Simulation summary

cobalt selenide (Co<sub>3</sub>Se<sub>4</sub>) in C2/m, #12, double counting: fixed, bands: r2scan, kelvin: 600
functional: r2SCAN+DMFT at 600 K with a fixed double counting
DMFT magnetic-ion character of the band-edge states (lesser of the two edge values, 0 if there is no gap or a broad band defines it): 0.00 %